Computed values

Compound; Case; Method; Remark; Result
initially clean monoclinic HfO2(-111) with 0.8 S per nm² substituted for O; recoil ejection of Hf from the surface, out-of-plane outward kick to Hf, surface bonds 5 Hf-O and 1 Hf-S, 1.13 Å below the highest atom, 1.31 nm² cell, T 0 K; HSE06 on r²SCAN geometries; not checked against measurements; E_removal (neutral Hf to infinite separation, unrelaxed) 23.52 eV
Si0.5Ge0.5(100)-(2×1):H, one H per dimer atom, with an Cl areal density of 6.5 nm⁻² replacing H; recoil ejection of GeCl from the surface, center-of-mass impulse on GeCl along the outward normal, with its Ge atom 2.09 Å below the highest atom and 3 Ge-Si bonds to the substrate, cell area 1.22 nm², T = 0 K; RPBE on r²SCAN geometries; not checked against measurements; frozen-geometry removal energy E_rem of neutral GeCl 4.48 eV
Cl-modified α-Al2O3(0001) (O → 2 Cl, 5.1 nm⁻², from the bare surface); recoil ejection of AlCl2 from the surface, center-of-mass impulse on AlCl2 along the outward normal, with its Al atom 1.59 Å below the highest atom and 2 Al-Cl bonds to the substrate, cell area 1.37 nm², T = 0 K; r2SCAN meta-GGA; not checked against measurements; frozen-geometry removal energy E_rem of neutral AlCl2 5.38 eV
bare buckled-dimer Si(100)-p(2×2) + Br (13.5 nm⁻²); recoil ejection of SiBr3 from the surface, entire SiBr3 fragment knocked perpendicularly away from the surface, initially held by 1 Si–Si bond with its Si atom 2.04 Å lower than the highest atom, lateral cell area 1.18 nm², 0 K; RPBE on r²SCAN geometries; the same calculation in r2SCAN missed its lab check on differences between elements' cohesive energies; frozen-geometry removal energy E_rem of neutral SiBr3 1.66 eV